Simulation summary

When the (10-10) surface of CrRh5 in P-62m (4.0 Å film) is calculated with PBEsol, the mean density of states in a window of roughly ±0.2 eV centred on E_F is 1.668 states/eV per atom, the spin polarisation in the vicinity of the Fermi level is 16.40 % and the largest local magnetic moment (spin contribution) is 1.935 Bohr magnetons.

When Pb₇SnS₂Se₄Te₂ in I4/mmm is calculated with HSE06, the direction-averaged hole mass m_h (harmonic mean) is 0.114 m_e.

When the point defect V(Rh)⁰ in Rh₂CaO₆ in P3̄1m (relative to the pure elements, supercell of 27 atoms) is calculated with MACE-MPA-0 (machine-learned potential), the formation energy E_f is 5.5 eV.

When AlGe₂Sb in I4̄2d is calculated with HSE06, the formation energy per atom is 0.0 eV atom⁻¹.